According to r2SCAN+SOC, a neutral Ga vacancy in Ti2Ru3Ga (P4/mmm) (24-atom cell, from the pure elements) has an energy of formation of 3.64 eV.

According to r2SCAN+SOC, a neutral Hf-on-Sn antisite in HfZrSn (Pnma) (24-atom cell, from the pure elements) (remark: doubtful: it includes the strain energy of another functional's geometry) has an energy of formation of 1.67 eV.

At the r2SCAN+SOC level, neutral Zn on the Zr site (next to 1 Hf, 12 Zn and 3 Zr) in HfZr2NbZn8 (Cm, #8) (36 atoms per supercell, pure elements as reference) (remark: doubtful: it includes the strain energy of another functional's geometry) shows an energy of formation of 0.50 eV.

According to rev-vdW-DF2, a neutral B interstitial in Zr3TiMoC5 (Cm) (30-atom cell, from the pure elements) (remark: doubtful: it includes the strain energy of another functional's geometry) has an energy of formation of 1.20 eV.

At the r2SCAN+rVV10 level, a neutral S vacancy defect in TaWSSe3 (P-3m1, #164) (36 atoms per supercell, pure elements as reference) shows an energy of formation of 4.09 eV.

At the BEEF-vdW level, a neutral Ta-on-Cu antisite in TaAu2Cu (P4/mmm) (32-atom cell, from the pure elements) (remark: doubtful: it includes the strain energy of another functional's geometry) shows an energy of formation of 1.62 eV.

At the MACE-MPA-0 (machine-learned potential) level, neutral Au on the Pd site in Pd2Au5Zn (Pbam, #55) (32 atoms per supercell, pure elements as reference) shows an energy of formation of 0.43 eV.

At the rVV10 level, neutral Te on the Se site (site 1 of 3) in ordered WSe1.5Te0.5 (P-6m2, #187) (36 atoms per supercell, pure elements as reference) shows an energy of formation of 0.76 eV.

According to MACE-MPA-0 (machine-learned potential), a neutral O vacancy defect (5-fold site) in Ba2CuTeO6 (I4/mmm, #139) (30 atoms per supercell, pure elements as reference) has an energy of formation of 2.09 eV.

According to HSE06, a neutral Na vacancy in NaMnSi2O6 (C2/c) (40-atom cell, from the pure elements) has an energy of formation of 4.18 eV.

At the BLYP level, a neutral Bi vacancy (site 2 of 4) in Ca4Ag3Bi8 (P-4m2) (30-atom cell, from the pure elements) (remark: doubtful: it includes the strain energy of another functional's geometry) shows an energy of formation of -0.55 eV.

At the LDA level, a neutral Ge vacancy defect (site 3 of 6) in SnGe6STe6 (Cm, #8) (42 atoms per supercell, pure elements as reference) (remark: doubtful: it includes the strain energy of another functional's geometry) shows an energy of formation of 0.96 eV.

At the vdW-DF2 level, neutral B on the S site (site 3 of 5) in Sr2B2S5 (P1, #1) (36 atoms per supercell, pure elements as reference) (remark: doubtful: it includes the strain energy of another functional's geometry) shows an energy of formation of 5.18 eV.

According to r2SCAN, neutral Sn on the Ca site (site 1 of 3) in Ca5Au2Sn (Fmmm, #69) (32 atoms per supercell, pure elements as reference) has an energy of formation of 0.03 eV.

According to r2SCAN+D3(BJ)-ATM, a neutral Ga vacancy defect in LiGaI4 (I-4, #82) (48 atoms per supercell, pure elements as reference) (remark: doubtful: it includes the strain energy of another functional's geometry) has an energy of formation of 3.96 eV.

At the HSE06 level, a neutral Rh vacancy defect in ordered Ta2.5Nb0.5Rh (P-4m2, #115) (32 atoms per supercell, pure elements as reference) (remark: doubtful: it includes the strain energy of another functional's geometry) shows an energy of formation of 5.91 eV.